r²SCAN gives BaRuSi (P4/nmm) an interband ε2 (3 eV) of 4.9 and an interband ε2 (5 eV) of 5.4.
r²SCAN predicts that Hf₂MnFe (Fm-3m, no. 225) has an interband ε2 (3 eV) of 14 and an interband ε2 (5 eV) of 10.
r²SCAN predicts that SrMgAgZn (R3m, no. 160) has an interband ε2 (0.5 eV) of 71, an interband ε2 (0.75 eV) of 23, an interband ε2 (1 eV) of 13, an interband ε2 (1.25 eV) of 11, an interband ε2 (1.5 eV) of 11 and an interband ε2 (2 eV) of 6.9.
r²SCAN predicts that Cu₃Ga₄ (C2/m, no. 12) has an interband ε2 (0.5 eV) of 105, an interband ε2 (0.75 eV) of 57, an interband ε2 (1 eV) of 38, an interband ε2 (1.25 eV) of 28, an interband ε2 (1.5 eV) of 25 and an interband ε2 (2 eV) of 27.
r²SCAN gives CaMgSn (Pnma, no. 62) an interband ε2 (3 eV) of 19 and an interband ε2 (5 eV) of 5.7.
r²SCAN gives HfTiMoAl (F-43m) an interband ε2 (0.5 eV) of 20, an interband ε2 (0.75 eV) of 21, an interband ε2 (1 eV) of 43, an interband ε2 (1.25 eV) of 49, an interband ε2 (1.5 eV) of 34 and an interband ε2 (2 eV) of 20.
r²SCAN gives La₂IrGe₃ (Fmmm, no. 69) an interband ε2 (0.5 eV) of 42, an interband ε2 (0.75 eV) of 30, an interband ε2 (1 eV) of 23, an interband ε2 (1.25 eV) of 18, an interband ε2 (1.5 eV) of 22 and an interband ε2 (2 eV) of 17.
r²SCAN gives RhIr₂Te₆ (C2/m, no. 12) an interband ε2 (0.5 eV) of 18, an interband ε2 (0.75 eV) of 14, an interband ε2 (1 eV) of 19, an interband ε2 (1.25 eV) of 17, an interband ε2 (1.5 eV) of 14 and an interband ε2 (2 eV) of 18.
r²SCAN gives Sc₅Mg₂Pd₂Au (P4/mbm, no. 127) an interband ε2 (3 eV) of 7.2 and an interband ε2 (5 eV) of 10.
r²SCAN gives BaCu₄Ga₂ (I4/mcm, no. 140) an interband ε2 (3 eV) of 12 and an interband ε2 (5 eV) of 5.4.
r²SCAN gives YHfRu₂ (P4/mmm, no. 123) an interband ε2 (3 eV) of 12 and an interband ε2 (5 eV) of 11.
r²SCAN predicts that Y₃Rh₂In₃ (P-62m, no. 189) has an interband ε2 (3 eV) of 12 and an interband ε2 (5 eV) of 6.5.